DFT results

PBEsol gives Si diffusion along the (21-31) twin boundary in hcp Ru (remark: the same calculation in r2SCAN missed its lab check) an activation energy for migration of the Si–vacancy pair on Ru sites along [1̄21̄3̄] of 1.49 eV, a migration barrier of the pair of substitutional Si and a vacancy on Ru sites (in the plane, perpendicular to [-12-1-3]) of 2.04 eV, an energy barrier for Si interstitial or interstitialcy migration along [1̄21̄3̄] of 1.81 eV and a migration barrier of the Si interstitial or interstitialcy (in the plane, perpendicular to [-12-1-3]) of 2.27 eV.